Calculated properties

compound & functional & energy from the start [eV] \\
\hline
Si: silicon with 2 B and 1 N added, and 2 Si removed, in charge state −1, structure 3111c3 & PBEsol & -2.06 \\